{"compound": "Ta(110) (clean surface)", "system": "ordered monolayer of the alcohol C12H26O (R-OH → RO* + ½ H2, R = dodecyl), 5.21 molecules per nm², 2 per cell", "method": "rev-vdW-DF2", "remark": "this kind of calculation missed its lab check; such changes were mostly too negative", "change in work function after coating (Δφ) [eV]": -2.54}
{"compound": "Rh(111) (clean surface)", "system": "ordered monolayer of the amine C12H27N (R-NH2 → RNH2*, R = dodecyl), 4.6 molecules per nm², 2 per cell", "method": "rev-vdW-DF2", "remark": "this kind of calculation missed its lab check; such changes were mostly too negative", "change in work function after coating (Δφ) [eV]": -3.15}
{"compound": "bare β-Mo2N-type tetragonal W2N(001)", "system": "ordered monolayer of the thiol C12H26S (R-SH → RS* + ½ H2, R = dodecyl), 5.46 molecules per nm², 1 per cell", "method": "r2SCAN+rVV10 on rev-vdW-DF2 geometries", "remark": "this kind of calculation missed its lab check; such changes were mostly too negative", "change in work function after coating (Δφ) [eV]": -0.77}
{"compound": "clean NiAl(110)", "system": "ordered monolayer of the thiol C8H18S (R-SH → RS* + ½ H2, R = octyl), 4.33 molecules per nm², 1 per cell", "method": "rev-vdW-DF2", "remark": "this kind of calculation missed its lab check; such changes were mostly too negative", "change in work function after coating (Δφ) [eV]": -1.30}
{"compound": "bare Al(111)", "system": "ordered monolayer of the thiol C4H10S (R-SH → RS* + ½ H2, R = butyl), 4.84 molecules per nm², 1 per cell", "method": "BEEF-vdW on rev-vdW-DF2 geometries", "remark": "this kind of calculation missed its lab check; such changes were mostly too negative; a thicker slab binds a little more weakly", "change in work function after coating (Δφ) [eV]": -0.89}
{"compound": "uncoated rutile-phase TiO2(110)", "system": "ordered monolayer of the phosphonic acid C18H39O3P (R-PO(OH)2 → RPO3H* + H*, R = octadecyl, H* on a surface anion), 5.23 molecules per nm², 2 per cell", "method": "BEEF-vdW on rev-vdW-DF2 geometries", "remark": "this kind of calculation missed its lab check; sensitive to the slab's thickness; such changes were mostly too negative; not every molecule is bonded to the surface; protons moved, so the layer isn't quite the equation's product", "work function shift ΔΦ on coating (vacuum-level step, excluding band bending) [eV]": -1.54}
{"compound": "Au(111) (clean surface)", "system": "ordered monolayer of the amine C10H6F17N (R-NH2 → RNH2*, R = 1H,1H,2H,2H-perfluorodecyl), 2.75 molecules per nm², 1 per cell", "method": "optB88-vdW on rev-vdW-DF2 geometries", "remark": "this kind of calculation missed its lab check; such changes were mostly too negative; noisy by about 0.05 eV; without the herringbone reconstruction", "change in work function after coating (Δφ) [eV]": -1.24}
{"compound": "uncoated rutile-phase SnO2(110)", "system": "ordered monolayer of the amine C18H39N (R-NH2 → RNH2*, R = octadecyl), 4.66 molecules per nm², 2 per cell", "method": "optB88-vdW on rev-vdW-DF2 geometries", "remark": "this kind of calculation missed its lab check; sensitive to the slab's thickness; such changes were mostly too negative; not every molecule is bonded to the surface", "work function shift ΔΦ on coating (vacuum-level step, excluding band bending) [eV]": -2.21}
{"compound": "hexagonal 4H-SiC(0001) with one OH per top-layer Si", "system": "ordered monolayer of the silanetriol C11H27NO3Si (O-H* + R-Si(OH)3 → O-Si(OH)2R* + H2O, R = 11-aminoundecyl), 4.07 molecules per nm², 1 per cell", "method": "BEEF-vdW on rev-vdW-DF2 geometries", "remark": "this kind of calculation missed its lab check; on the hexagonally stacked one of this polytype's two terraces; such changes were mostly too negative; the silanes aren't cross-linked; the uncoated slab has two close forms, which differ in work function", "work function shift ΔΦ on coating (vacuum-level step, excluding band bending) [eV]": -0.23}
{"compound": "Ru(0001) (clean surface)", "system": "ordered monolayer of the thiol C18H38S (R-SH → RS* + ½ H2, R = octadecyl), 3.97 molecules per nm², 1 per cell", "method": "optB88-vdW on rev-vdW-DF2 geometries", "remark": "this kind of calculation missed its lab check; such changes were mostly too negative; noisy by about 0.05 eV", "change in work function after coating (Δφ) [eV]": -1.49}
{"compound": "bare WC(0001), ending in W", "system": "ordered monolayer of the amine C8H19N (R-NH2 → RNH2*, R = octyl), 3.9 molecules per nm², 2 per cell", "method": "optB88-vdW on rev-vdW-DF2 geometries", "remark": "this kind of calculation missed its lab check; such changes were mostly too negative; noisy by about 0.05 eV", "change in work function after coating (Δφ) [eV]": -2.55}
{"compound": "bare tetragonal SrTiO3(001), SrO-ended", "system": "ordered monolayer of the alcohol C8H18O (R-OH → RO* + H*, R = octyl, H* on a surface anion), 3.3 molecules per nm², 1 per cell", "method": "BEEF-vdW on rev-vdW-DF2 geometries", "remark": "this kind of calculation missed its lab check; such changes were mostly too negative", "work function shift ΔΦ on coating (vacuum-level step, excluding band bending) [eV]": 1.43}